When PtMoO4 [P4/n] is calculated with r2SCAN+U, the density is 6.03 g/cm³.
When Pd3Cu4 [R-3m] is calculated with DFT (r2SCAN), the density is 10.45 g/cm³, the energy above competing phases is 28 meV/atom, the cohesive energy is 4.08 eV/atom and the states at Fermi level is 0.35 per eV per atom.